Simulation summary

Compound	Space group	Theory	Result
NaCaRhH6	F-43m	hybrid DFT (HSE06)	calculated bandgap 4.20 eV
TiV4Zr	I-4m2	DFT (r2SCAN)	Vzz at the Zr nucleus 7.56 ×10²¹ V/m²; Zr quadrupolar asymmetry parameter ηQ 0.00; abs(CQ) for Zr 32.2 MHz; max. NQR freq. (Zr) 9.65 MHz; Vzz at the Ti nucleus -2.47 ×10²¹ V/m²; Ti quadrupolar asymmetry parameter ηQ 0.00
Ag3PtSn4Sr2	P-4m2	DFT (r2SCAN)	CIELAB lightness 76; colour parameter a* 11; b* 8; chroma (C*ab) 14
PSY	Pnma	DFT (r2SCAN)	Y 4d partial density of states at the Fermi level per eV per Y atom 0.008; P 3p partial density of states at the Fermi level per eV per P atom 0.015; S 3p partial density of states at the Fermi level per eV per S atom 0.010